DFT results

formula  symmetry  functional  theoretical density [g/cc]  ΔE vs. competing phases [meV per atom]  cohesive energy per atom [eV atom⁻¹]
InMg$_2$NaS$_4$  I-42m  r²SCAN  2.66  52  3.68